DFT results

At the HSE06-D3(BJ)//r2SCAN+rVV10 level, the ligand transfer F* + TiCl4 → Cl* + TiFCl3, which hands Cl to a top Al atom (originally bonded to 6 F; already with 2 Cl in place of as many F) on α-AlF$_3$(01$\bar{1}$2) at its sixfold-coordinated site (A = 1.92 nm² per surface cell) (remark: not checked against measurements; the ligand ends on another atom) shows an energy of the separated products relative to the separated reactants of 0.12 eV. At the DFT-HSE06 level, the point defect Os$_{Hf}$ in monoclinic hafnium(IV) oxide (charge 0, spin 1, about C1 symmetry, nucleus: O with 1 Os at 1.94 Å and 2 Hf at 2.06 to 2.17 Å, 1.94 Å from the atom with the most spin) shows a smallest-magnitude principal value of the ¹⁷O hyperfine tensor of -3.15 MHz, an oxygen-17 hyperfine interaction tensor eigenvalue with the middle absolute value of 6.10 MHz, an oxygen-17 hyperfine interaction tensor eigenvalue farthest from zero of -14.3 MHz and a core contribution to the ¹⁷O Fermi contact term of 5.96 MHz.